Computed values

* LiGa2NbO6 (C2/c): r2SCAN electron DOS effective mass 2.5 m₀, effective DOS N$_c$ (T = 300 K) 1e+20 cm⁻³, energy difference between the first and second conduction bands 0.38 eV, m$_h$ 1.9 m₀, hole DOS effective mass 3.3 m₀, VB effective density of states at room temperature 1.5e+20 cm⁻³